Computed values

compound & symmetry & system & functional & magnetic moment [μB/atom] \\
\hline
Hf2Pt2Co2ZnGa & P-4m2, No. 115 & - & r2SCAN & 0.4 \\
Na2LiFeH6 & P-3m1, No. 164 & uud spin arrangement & MS-PBEl & 0.0 \\
FePd7 & Fm-3m, No. 225 & biaxial ε_∥ = +2.25%, (110) plane & TM & 0.7 \\
Sc2FeCo3 & R-3m & - & PBEsol+SOC & 0.7 \\